Calculated properties

[rVV10] C14H18Ag2Cl4P2 (C2/m): electronic density of states near the Fermi level (within about 0.4 eV) = 0.104 states/eV per atom
[DFT-PBEsol] Ni12AlSi3 (P4/mmm), +4.5% uniaxial strain along [001]: electronic density of states near the Fermi level (within about 0.4 eV) = 0.831 states/eV per atom, elastic strain energy = 13.70 meV atom⁻¹, longitudinal stress in uniaxial tension (+) or compression (−) = 9.752 GPa
[DFT-HSE06] HfZrW₂C₂N₂ (#12): electronic density of states near the Fermi level (within about 0.4 eV) = 0.313 states/eV per atom
[DFT-PBEsol] Nb₄W₂Si₃Ge (#74): electronic density of states near the Fermi level (within about 0.4 eV) = 0.597 states/eV per atom, ΔE vs. Amm2 order = 2.254 meV atom⁻¹
[MGGAC] Zr₂WTiTe₈ (#12), biaxially strained by -3% in the (100) plane: electronic density of states near the Fermi level (within about 0.4 eV) = 0.492 states/eV per atom
[DFT-r2SCAN] Ta₆CuAu (#123), at the lattice parameters of Ta₆AgAu: electronic density of states near the Fermi level (within about 0.4 eV) = 0.871 states/eV per atom
[DFT-PBEsol] ZrCo₆Ge₄Si₂ (#187): electronic density of states near the Fermi level (within about 0.4 eV) = 0.698 states/eV per atom
[DFT-PBEsol] Zr₂ScFe₂Cu (#107), biaxially strained by +1.2% in the (110) plane: electronic density of states near the Fermi level (within about 0.4 eV) = 0.748 states/eV per atom, elastic strain energy = 3.274 meV atom⁻¹, mean biaxial stress (tension positive) = 2.989 GPa
[DFT-PBEsol] V9O17 (P-1), +0.75% biaxial strain in the (001) plane: electronic density of states near the Fermi level (within about 0.4 eV) = 0.544 states/eV per atom, spin polarisation near the Fermi level = 72.81 %, largest atomic spin magnetic moment = 1.063 μB
[DFT-PBEsol] In₉GaPb₂ (#123), biaxially strained by +1.5% in the (010) plane: electronic density of states near the Fermi level (within about 0.4 eV) = 0.482 states/eV per atom, mean biaxial stress (tension positive) = 1.027 GPa
[DFT-r2SCAN] Ni6SiGe (I4/mmm): electronic density of states near the Fermi level (within about 0.4 eV) = 0.624 states/eV per atom
[DFT-r2SCAN] HfTi₇B₄N₄ (#8): electronic density of states near the Fermi level (within about 0.4 eV) = 0.371 states/eV per atom
[DFT-PBEsol] Mn₆SSe₄Te (#156), at the lattice parameters of Zn₆SSe₄Te: electronic density of states near the Fermi level (within about 0.4 eV) = 0.761 states/eV per atom, spin polarisation near the Fermi level = -48.27 %, largest atomic spin magnetic moment = 4.189 μB
[DFT-PBEsol] Ti₃TaC₃ (#63), biaxially strained by +0.8% in the (010) plane: electronic density of states near the Fermi level (within about 0.4 eV) = 0.368 states/eV per atom, elastic strain energy = 2.315 meV atom⁻¹, mean biaxial stress (tension positive) = 3.994 GPa
[DFT-r2SCAN] AuZnAs (#111) (remark: doubtful): electronic density of states near the Fermi level (within about 0.4 eV) = 0.314 states/eV per atom, ΔE vs. F4̄3m order = 28.45 meV atom⁻¹
[rVV10] Ta₄WTe₁₀ (#160): electronic density of states near the Fermi level (within about 0.4 eV) = 0.616 states/eV per atom
[GAM] Fe14AlSn (Cmmm): electronic density of states near the Fermi level (within about 0.4 eV) = 0.741 states/eV per atom, spin polarisation near the Fermi level = -51.48 %, largest atomic spin magnetic moment = 2.697 μB
[DFT-r2SCAN] Ba₆Zn₂AgIn₃ (#71): electronic density of states near the Fermi level (within about 0.4 eV) = 0.783 states/eV per atom
[EV93] Cu₂SnTe₃ (#9), ordered Cc structure: electronic density of states near the Fermi level (within about 0.4 eV) = 0.198 states/eV per atom
[WC] Ag₂CrSe₂F (#59), moments aligned ferromagnetically: electronic density of states near the Fermi level (within about 0.4 eV) = 0.175 states/eV per atom, spin polarisation near the Fermi level = 75.52 %, largest atomic spin magnetic moment = 3.240 μB
[DFT-r2SCAN] Nb₃CrC₂N₂ (#156), spins antiparallel between neighbouring (101̄0) planes: electronic density of states near the Fermi level (within about 0.4 eV) = 0.421 states/eV per atom, largest atomic spin magnetic moment = 2.030 μB
[DFT-r2SCAN] TaNb₃C₄ (#11), at 3 GPa: electronic density of states near the Fermi level (within about 0.4 eV) = 0.340 states/eV per atom
[DFT-r2SCAN] Co₃RuNi₄Si₄ (#2), biaxially strained by +1% in the (100) plane: electronic density of states near the Fermi level (within about 0.4 eV) = 0.776 states/eV per atom, elastic strain energy = 2.424 meV atom⁻¹, mean biaxial stress (tension positive) = 3.529 GPa
[SCAN] MgNi₂Te₃ (#182), biaxially strained by -1.6% in the (0001) plane: electronic density of states near the Fermi level (within about 0.4 eV) = 0.572 states/eV per atom
[rev-vdW-DF2] Cu₄AlInS₆ (#8): electronic density of states near the Fermi level (within about 0.4 eV) = 0.522 states/eV per atom
[SOGGA] TaRuCoGa (P-43m): electronic density of states near the Fermi level (within about 0.4 eV) = 0.525 states/eV per atom, spin polarisation near the Fermi level = 12.57 %, largest atomic spin magnetic moment = 0.654 μB
[DFT (LDA)] Cu₄Sn₂Te₅S (#8): electronic density of states near the Fermi level (within about 0.4 eV) = 0.603 states/eV per atom
[r2SCAN-L] Hf2TaSnS8 (P3m1): electronic density of states near the Fermi level (within about 0.4 eV) = 0.218 states/eV per atom
[HSE12s] Ni10HgAu (C2/m), +4.5% shear strain between [010] and [100] (remark: doubtful: the cells may be in different spin or electronic states, so their differences needn't come from the stated change): electronic density of states near the Fermi level (within about 0.4 eV) = 0.213 states/eV per atom, spin polarisation near the Fermi level = -0.15 %, largest atomic spin magnetic moment = 0.951 μB
[DFT-r2SCAN] V₄Pd₅Pt₃ (#5), biaxially strained by +1.5% in the (001) plane: electronic density of states near the Fermi level (within about 0.4 eV) = 0.776 states/eV per atom, elastic strain energy = 5.076 meV atom⁻¹, mean biaxial stress (tension positive) = 3.702 GPa
[DFT (LDA)] Ir₂Rh₄Al₃Cd₃ (#47), at the lattice parameters of Ir₂Rh₄Al₃Ga₃: electronic density of states near the Fermi level (within about 0.4 eV) = 0.346 states/eV per atom
[optB88-vdW] WNi₂Si₃ (#26), +1.5% biaxial strain in (100), no Poisson relaxation: electronic density of states near the Fermi level (within about 0.4 eV) = 0.275 states/eV per atom